DFT results

Hf2TiVO8 [Pmmm], neutral Hf vacancy (site 2 of 2), 36-atom cell by hybrid DFT (HSE06) (remark: doubtful: the result may owe much to the strain of another method's geometry) → calculated widest gap near the Fermi level 2.066 eV, calculated gap between filled and empty levels 2.066 eV
Mg3BN3 [No. 123] by HSE12s → calculated widest gap near the Fermi level 1.234 eV, calculated gap between filled and empty levels 1.234 eV
Co3C2Se2O10 [No. 12], v_Co (q = 0) center (site 2 of 2), 34-atom cell, chemical potentials of the pure elements by AM05 (remark: doubtful: it includes the strain energy of another functional's geometry) → formation energy 1.1 eV
Nb2GaC MAX phase [P63/mmc], As substituting for Ga, 1 in 8 by DFT (r2SCAN) → lattice constant a 3.165 Å, lattice constant c 13.32 Å, mean distance from the doped site to its 12 nearest neighbours 2.963 Å, change in volume per atom -0.094 %
SrMgAgZn [No. 160], (11-20) surface, 9.3 Å thick film by DFT (r2SCAN) → work function 3.3 eV
LaZr7Si4 [No. 71], near configuration by PET-OMAD-S (machine-learned potential) → interaction energy of the pair (negative for attraction) -0.391 eV
Na2HgBr4 [No. 65], Hg_Na (q = 0) center, 28-atom host supercell by r2SCAN+D3(BJ)-ATM → net spin moment of the cell 1 μB, largest spin moment on one atom 0.449 μB
ScTi2Al4 [No. 139], Sc_i (q = 0) center, 28-atom cell, chemical potentials of the pure elements by MACE-MPA-0 (machine-learned potential) → formation energy 2.1 eV